| Crystal | Case | Functional | Remark | Result |
|---|---|---|---|---|
| the sixth transition state in the aqueous cleavage of the Si-N bond of Si(NH2)2(OH)-NHSiH3 (a cluster model of silicon nitride) by H3PO4 | 6 further explicit waters, etchant at 1 mol/L, associative path; at this point: Si-N breaks | B3LYP-D4/C-PCM | - | length of the Si–N bond to the leaving group 3.024 Å; unsigned wavenumber of the imaginary mode 48 cm⁻¹ |
| SiO₂ model cluster Si(OSiH₃)₃-OH at the second intermediate of its silicon–oxygen bond cleavage by NH₃ in aqueous medium | 3 further explicit waters, etchant at 1 mol/L, associative path; at this point: adduct | B3LYP-D4/C-PCM | - | new-bond length d(Si–N) 1.752 Å; angle θ between the newly formed bond and the bond to the leaving group (LG) 121 degrees |
| the third transition state in the aqueous cleavage of the Si-N bond of SiF3-NHCH3 (a cluster model of SiCN) by HF | 3 further explicit waters, etchant at 1 mol/L, associative path; at this point: Si-O forms | B3LYP-D4/C-PCM | - | length of the Si–N bond to the leaving group 1.908 Å; unsigned wavenumber of the imaginary mode 79 cm⁻¹; r(Si–O, forming) 3.036 Å; angle θ between the incipient bond and the bond to the leaving group (LG) 68 degrees |
| third saddle point along the neutral hydrolysis path of the Si-N bond of SiF₃-NHCH₃ (cluster model for SiCN) in water | 3 further explicit waters, in pure water, associative path; at this point: 2 H transfers | B3LYP-D4/C-PCM | - | length of the Si–N bond to the leaving group 1.758 Å; unsigned wavenumber of the imaginary mode 650 cm⁻¹ |
| fifth transition state in the aqueous cleavage of the Si-N bond of Si(NH2)2(OH)-NHSiH3 (a cluster model of silicon nitride) by HF | 6 further explicit waters, etchant at 1 mol/L, associative path; at this point: H transfer | B3LYP-D4/C-PCM | - | length of the Si–N bond to the leaving group 1.903 Å; unsigned wavenumber of the imaginary mode 840 cm⁻¹ |
| the first transition state in the aqueous cleavage of the Si-N bond of Si(NH2)3-NH2 (a cluster model of silicon nitride) by OH⁻ | 1 further explicit water, etchant at 1 mol/L, associative path; at this point: Si-O forms | B3LYP-D4/C-PCM | - | length of the Si–N bond to the leaving group 1.743 Å; unsigned wavenumber of the imaginary mode 176 cm⁻¹; r(Si–O, forming) 2.444 Å; angle θ between the incipient bond and the bond to the leaving group (LG) 78 degrees |
| first intermediate in the aqueous cleavage of the Si-N bond of SiF2-NH in the ring SiF2NH(SiH2NH)3 (a cluster model of silicon nitride) by HF with H3O⁺ | 3 further explicit waters, etchant at 1 mol/L, its parts already together, associative path; at this point: adduct | B3LYP-D4/C-PCM | - | length of the Si–N bond to the leaving group 1.755 Å |
| the second transition state in the aqueous cleavage of the Si-N bond of Si(NHSiH3)2(NH2)-NH2 (a cluster model of silicon nitride) by H2F3⁻ | 3 further explicit waters, etchant at 1 mol/L, associative path; at this point: Si-N breaks | B3LYP-D4/C-PCM | - | length of the Si–N bond to the leaving group 3.297 Å; unsigned wavenumber of the imaginary mode 71 cm⁻¹ |
| IM2 along the aqueous-phase pathway for Si–N bond breaking by the H₂F₃⁻ anion in the Si(NHSiH₃)F₂-NHSiH₃ cluster model of silicon nitride | 3 further explicit waters, etchant at 1 mol/L, associative path; at this point: adduct | B3LYP-D4/C-PCM | - | length of the Si–N bond to the leaving group 1.707 Å |
| transition state of the gas-phase ligand exchange Hf(N(CH3)2)4 + SiH2Cl2 → Hf(N(CH3)2)3Cl + SiH2ClN(CH3)2 | step 2 of 2 on the singlet surface | ωB97X-D3(BJ) | - | silicon–nitrogen distance for the bond that the reaction forms 1.89 Å; MBO of the Si–N bond that forms in the reaction 0.75 |
| TS1 of aqueous Si-N scission by OH⁻ (silicon nitride modeled as the cluster Si(OH)₃-NHSiH₃) | 6 further explicit waters, etchant at 1 mol/L, associative path; at this point: Si-O forms and 2 H transfers | B3LYP-D4/C-PCM | - | length of the Si–N bond to the leaving group 1.727 Å; unsigned wavenumber of the imaginary mode 299 cm⁻¹; r(Si–O, forming) 2.078 Å; angle θ between the incipient bond and the bond to the leaving group (LG) 83 degrees |
| first intermediate in the aqueous acid hydrolysis of the Si-N bond of SiF₃-NHSiH₃ (a cluster model of silicon nitride) with H₃O⁺ | 2 further explicit waters, etchant at 1 mol/L, associative path; at this point: adduct | B3LYP-D4/C-PCM | - | length of the Si–N bond to the leaving group 1.731 Å; new-bond length d(Si–O) 1.949 Å; angle θ between the newly formed bond and the bond to the leaving group (LG) 87 degrees |
| third intermediate in the aqueous cleavage of the Si-N bond of Si(NHSiH3)F2-NHSiH3 (a cluster model of silicon nitride) by HF with HCl | 3 further explicit waters, etchant at 1 mol/L, its parts already together, associative path; at this point: adduct | B3LYP-D4/C-PCM | - | length of the Si–N bond to the leaving group 1.820 Å |
| Int-1 of aqueous Si–N bond breaking in the SiCN model cluster Si(CH₃)(NH₂)₂–NHSiH₃ by H₃PO₄ plus H₃O⁺ | 3 further explicit waters, etchant at 1 mol/L, its parts already together, associative path; at this point: adduct | B3LYP-D4/C-PCM | - | length of the Si–N bond to the leaving group 1.721 Å; new-bond length d(Si–O) 1.703 Å; angle θ between the newly formed bond and the bond to the leaving group (LG) 120 degrees |
| the fourth transition state in the aqueous cleavage of the Si-N bond of SiF3-NHSiH3 (a cluster model of silicon nitride) by acid hydrolysis with H3O⁺ | 2 further explicit waters, etchant at 1 mol/L, associative path; at this point: Si-O breaks and H transfer | B3LYP-D4/C-PCM | - | length of the Si–N bond to the leaving group 1.923 Å; unsigned wavenumber of the imaginary mode 42 cm⁻¹ |
| the second transition state in the aqueous cleavage of the Si-N bond of SiF3-N(CH3)2 (a cluster model of SiCN) by water | 3 further explicit waters, in pure water, associative path; at this point: H transfer | B3LYP-D4/C-PCM | a structure keeps a stray imaginary mode | length of the Si–N bond to the leaving group 1.755 Å; unsigned wavenumber of the imaginary mode 335 cm⁻¹ |
| transition state 2 for Si-N bond breaking in the silicon nitride model cluster Si(NH₂)₂(OH)-NHSiH₃ by H₃O⁺ in aqueous acid | 6 further explicit waters, etchant at 1 mol/L, associative path; at this point: 2 H transfers | B3LYP-D4/C-PCM | - | length of the Si–N bond to the leaving group 1.731 Å; unsigned wavenumber of the imaginary mode 571 cm⁻¹ |
| transition state of the gas-phase ligand exchange Sc(N(CH3)2)3 + Si2H6 → ScH(N(CH3)2)2 + CH3N(CH3)SiH2SiH3 | on the singlet potential energy surface | ωB97X-D3(BJ) | - | length of the developing silicon–nitrogen bond 2.30 Å; Mayer bond order of the forming Si-N bond 0.35 |
| transition state 2 for Si-N bond breaking in the silicon nitride model cluster SiF₃-NHSiH₃ by H₃O⁺ in aqueous acid | no further explicit waters, etchant at 1 mol/L, associative path; at this point: Si-N breaks and H transfer | B3LYP-D4/C-PCM | - | length of the Si–N bond to the leaving group 2.833 Å; unsigned wavenumber of the imaginary mode 279 cm⁻¹ |
| the reactant complex of the gas-phase ligand exchange Mo((CH3)3CN)2(N(CH3)2)2 + SiH2Cl2 → MoH((CH3)3CN)2(N(CH3)2) + SiHCl2N(CH3)2 | singlet | ωB97X-D3(BJ) | - | silicon–nitrogen distance for the bond that the reaction forms 2.02 Å; MBO of the Si–N bond that forms in the reaction 0.57 |
| the fourth intermediate in the aqueous cleavage of the Si-N bond of Si(NH2)2-NH in the ring Si(NH2)2NH(SiH2NH)3 (a cluster model of silicon nitride) by HF with H3O⁺ | 3 further explicit waters, etchant at 1 mol/L, its parts already together, associative path; at this point: adduct | B3LYP-D4/C-PCM | - | length of the Si–N bond to the leaving group 1.950 Å |
| third intermediate of the wet etch of Si₃N₄ by aqueous H₃PO₄, for cleavage of the Si-N bond of the cluster Si(NH₂)₂(OH)-NHSiH₃ | 6 further explicit waters, etchant at 1 mol/L, associative path; at this point: adduct | B3LYP-D4/C-PCM | - | length of the Si–N bond to the leaving group 1.780 Å |
| fourth intermediate in the aqueous cleavage of the Si-N bond of Si(CH3)(NH2)2-NHSiH3 (a cluster model of SiCN) by H2F3⁻ | 3 further explicit waters, etchant at 1 mol/L, associative path; at this point: adduct | B3LYP-D4/C-PCM | - | length of the Si–N bond to the leaving group 1.977 Å |
| second intermediate of the SiF₃–NHSiF₃ cluster (modelling silicon nitride) during acid hydrolysis of its Si–N bond with H₃O⁺ in water | 3 further explicit waters, etchant at 1 mol/L, associative path; at this point: adduct | B3LYP-D4/C-PCM | - | length of the Si–N bond to the leaving group 1.733 Å; new-bond length d(Si–O) 1.684 Å; angle θ between the newly formed bond and the bond to the leaving group (LG) 123 degrees |
| the third intermediate in the aqueous cleavage of the Si-N bond of SiF3-N(SiH3)2 (a cluster model of silicon nitride) by OH⁻ | 6 further explicit waters, etchant at 1 mol/L, associative path; at this point: adduct | B3LYP-D4/C-PCM | - | length of the Si–N bond to the leaving group 2.078 Å |
| the first intermediate in the aqueous cleavage of the Si-N bond of Si(NHSiH3)(NH2)2-NHSiH3 (a cluster model of silicon nitride) by HF2⁻ with NH4⁺ | 3 further explicit waters, etchant at 1 mol/L, its parts already together, associative path; at this point: adduct | B3LYP-D4/C-PCM | - | length of the Si–N bond to the leaving group 1.741 Å; new-bond length d(Si–F) 1.738 Å; angle θ between the newly formed bond and the bond to the leaving group (LG) 90 degrees |
| third intermediate of the wet etch of Si₃N₄ by aqueous H₂F₃⁻, for cleavage of the Si-N bond of the cluster Si(NHSiH₃)₂(NH₂)-NHSiH₃ | 3 further explicit waters, etchant at 1 mol/L, associative path; at this point: adduct | B3LYP-D4/C-PCM | - | length of the Si–N bond to the leaving group 1.844 Å; new-bond length d(Si–F) 1.743 Å; angle θ between the newly formed bond and the bond to the leaving group (LG) 89 degrees |
| second saddle point along the path for aqueous-phase Si–N cleavage by H₂PO₄⁻ in a Si(NHSiH₃)₂(NH₂)–NHSiH₃ cluster representing silicon nitride | 3 further explicit waters, etchant at 1 mol/L, associative path; at this point: H transfer | B3LYP-D4/C-PCM | - | length of the Si–N bond to the leaving group 1.829 Å; unsigned wavenumber of the imaginary mode 1017 cm⁻¹ |
| the first intermediate in the aqueous cleavage of the Si-N bond of SiF3-NHSi(CH3)3 (a cluster model of SiCN) by water (helped by H3PO4) | 3 further explicit waters, etchant at 1 mol/L, associative path; at this point: adduct | B3LYP-D4/C-PCM | - | length of the Si–N bond to the leaving group 1.712 Å; new-bond length d(Si–O) 1.859 Å; angle θ between the newly formed bond and the bond to the leaving group (LG) 90 degrees |
| third intermediate in the aqueous cleavage of the Si-N bond of Si(NHSiH3)F2-NHSiH3 (a cluster model of silicon nitride) by HF2⁻ with NH4⁺ | 3 further explicit waters, etchant at 1 mol/L, its parts already together, associative path; at this point: adduct | B3LYP-D4/C-PCM | - | length of the Si–N bond to the leaving group 1.808 Å |
| third saddle point on the path by which H₃PO₄ cleaves the Si–N bond of the silicon nitride model compound SiF₃-N(SiH₃)₂ in water | 4 further explicit waters, etchant at 1 mol/L, associative path; at this point: Si-N breaks | B3LYP-D4/C-PCM | - | length of the Si–N bond to the leaving group 2.438 Å; unsigned wavenumber of the imaginary mode 202 cm⁻¹ |
| IM2 along the aqueous-phase pathway for Si–N bond breaking by the HF₂⁻ anion in the SiF₃-N(SiH₃)₂ cluster model of silicon nitride | 4 further explicit waters, etchant at 1 mol/L, associative path; at this point: adduct | B3LYP-D4/C-PCM | - | length of the Si–N bond to the leaving group 1.831 Å |